We ran r2SCAN+rVV10 with HSE06 band edges on BaAgP(0001) grown on CaMg2As2(0001) and found that its VBO (film − the substrate) is 1.52 eV and its CBO (film − the substrate) is 0.41 eV.